| formula | symmetry | case | method | remark | result |
|---|---|---|---|---|---|
| ordered Cd0.25Zn0.75Te | #121 | - | r2SCAN meta-GGA | - | magnetization M 0.00 Bohr magnetons per atom |
| Na6Mg3Si4Se12 | #3 | - | derived from HSE06, and from the study of doping limits (r2SCAN+rVV10, against HSE06's band edges) | - | Fermi energy range ΔEF between the two doping limits 0.50 eV |
| Ba2LuH3O2 | #66 | - | r2SCAN+U ΔSCF, scaled to measurement | - | est. first 4f-to-5d transition energy of Ce(III) in absorption 2.11 eV |
| Ta2NbN3 | P-62m | - | r2SCAN meta-GGA | - | magnetization M 0.00 Bohr magnetons per atom |
| Sc2V2O7 | #227 | - | HSE06 hybrid DFT | - | computed direct gap Eg^dir 2.63 eV; ρ_calc 4.47 g/cm³; ΔE vs. competing phases 61 meV per atom |
| TiWFe4Al2(112) surface | #141 | NSP calculation | r2SCAN meta-GGA | may be polar | surface energy 3.70 J/m^2 |
| CuInZrSeS2 | #63 | - | HSE06 hybrid DFT | - | computed electronic band gap 1.09 eV |
| BiSbS3 | #62 | neutral point defect Va_S, under sulfur-rich conditions | HSE06+D3 | - | formation enthalpy 1.89 eV |
| AgHg2AlTe4 | I-42m | (110) surface | r2SCAN meta-GGA | - | surface energy 0.24 J/m^2 |
| Ti7Rh10Ga3 | #123 | - | r2SCAN meta-GGA | - | rigidity modulus 73 GPa; Young modulus 197 GPa |
| Sr2CaF6 | P3112 | - | r2SCAN+rVV10 | - | magnetization M 0.00 Bohr magnetons per atom |
| Au2CuAl | Pmm2 | - | DFT (PBEsol) | - | ρ_calc 13.43 g/cm³; ΔE vs. competing phases 25 meV per atom; density of states at the Fermi level 0.28 per eV per atom |
| Sn5(PO4)6 | #146 | - | r2SCAN meta-GGA | - | computed electronic band gap 4.38 eV |
| Cd3GaS4Cl | #82 | - | r2SCAN+rVV10 | - | ρ_calc 4.27 g/cm³; ΔE vs. competing phases 44 meV per atom; cohesion energy 3.15 eV/atom |
| Ca2Pt | #62 | - | r2SCAN meta-GGA | - | rigidity modulus 17 GPa; Young modulus 47 GPa |
| Ra2CdO3 | #44 | - | HSE06 hybrid DFT | - | computed direct gap Eg^dir 2.71 eV; computed band gap including spin-orbit coupling 1.83 eV |